formula	symmetry	case	method	remark	result
Rh4MnTa3	I4/mmm	-	DFT (PBEsol)	-	polycrystalline transverse sound velocity 2.668 km s⁻¹; θ_D^el 362.6 K
Al4Cu4WCr3	I4mm	-	DFT (PBEsol)	-	longitudinal acoustic velocity (polycrystalline average) 6.164 km s⁻¹; polycrystalline transverse sound velocity 3.385 km s⁻¹; θ_D^el 481.9 K
ordered MoS1.5Te0.5	Pm	-	rev-vdW-DF2	-	m_e* 0.69 mₑ
InSrLa2	P4/mmm	-	DFT (PBEsol)	-	ρλ along the c-axis 28.08 10⁻¹⁶ Ω m²
Ru4Mo3V	P-6m2	-	DFT (PBEsol)	-	calculated energy band gap 0.0 eV
In3AlP3As	Amm2	+1.2% biaxial strain in the (010) plane	HSE06 hybrid DFT	-	calculated direct band gap 1.380 eV
ordered PdSeI0.5Br1.5	Pm	-	LDA+SOC	doubtful: it includes the strain energy of another functional's geometry	formation energy from the elements -0.5 eV/atom
IrTaHf2O8	Cmm2	-	PET-MAD-S 1.6 (machine-learned potential)	-	lowest optical-branch frequency at the BZ center (negative for an imaginary mode) 59.43 1/cm; direction-averaged lattice contribution to the thermal conductivity at 300 K 11.71 W/m·K; orientation-averaged phonon thermal conductivity at 300 K for isotopically pure material 11.74 W/m·K